DFT results

Crystal	Symmetry	Case	Theory	Remark	Result
Ga2 Mg2 S5	-	free-standing 2D crystal, double layer, interlayer rotation 180°, S–S eclipsed across the interface	rVV10	-	adhesion energy between the two layers 0.205 J/m2
Co3 Ga4 Mn1	P4/mmm, no. 123	-	DFT-PBEsol	-	lattice parameter a 2.790 Å; c-axis lattice parameter 12.12 Å; density ρ 8.991 g/cc; average nearest-neighbor distance 2.471 Å; average bond length from Ga to its 8 closest atoms 2.488 Å
Pd2Pt2NiCu3	P4mm	1 + 1 superlattice	SevenNet-0 (machine-learned potential)	-	bulk modulus 188 GPa
Bi4 Cu1 Fe3 Te4	Pm, no. 6	-	DFT-r2SCAN	not the ground state	average distance from Bi to the nearest atom 2.692 Å
Hf2Sc2IrNi2Zn	R3m	4 + 4 superlattice	MACE-MPA-0 (machine-learned potential)	-	bulk modulus 118 GPa
CuAgIn2Te4	Pm	2 + 2 superlattice	DFT-r2SCAN	-	density ρ 5.840 g/cc; average nearest-neighbor distance 2.696 Å; lattice parameter a 9.007 Å; b lattice parameter 4.521 Å; c-axis lattice parameter 12.73 Å; conventional-cell β 90.22 degrees
Cs1 Lu1 Te2	R-3m, no. 166	-	DFT-PBEsol	-	mean atomic volume 36.6 Å³/atom
As1 Bi1 Ga2	P-4m2, no. 115	-	r2SCAN+D3(BJ)	-	mean atomic volume 26.7 Å³/atom
Ag1 Ca1 Mg1 Sr1	P-1, no. 2	2/2 SL	vdW-DF-cx	-	mean atomic volume 31.1 Å³/atom
Al1 Ni1 Pd1	P4/nbm, no. 125	2/2 SL	DFT-r2SCAN	-	E_form -0.40 eV/atom
Rb2Pt3Se2S2	Fmm2	1 + 1 superlattice	DFT-PBEsol	-	hole eff. mass (directional harmonic avg.) 0.831 m₀; highest zone-center phonon frequency of the computed cell 348.6 1/cm
Mg3 S1 Se1 Te2 Zn1	Pmm2, no. 25	1/1 SL	r2SCANh	-	calculated E_gap 2.52 eV
Cd5 Mg5 Y2	Pmma, no. 51	2/2 SL	DFT-r2SCAN	-	average bond length from Cd to its 12 closest atoms 3.190 Å
As1 Ba1 Ca1 Cu2 Sb1	Pmma, no. 51	1/1 SL	PET-OMat-S (machine-learned potential)	-	mean atomic volume 25.2 Å³/atom
Al4 Ni1 Pt1	P4/mmm, no. 123	1/1 SL	SCAN+rVV10	-	calculated E_gap 0.00 eV
Sc2Rh4Ni2BC	P4/mmm	1 + 1 superlattice	SevenNet-0 (machine-learned potential)	-	Hill shear modulus 36.01 GPa; modulus of elasticity (Hill average) 101.4 GPa; elastic constant C11 287.1 GPa; elastic constant C12 114.7 GPa; elastic constant C13 134.4 GPa; elastic constant C33 323.5 GPa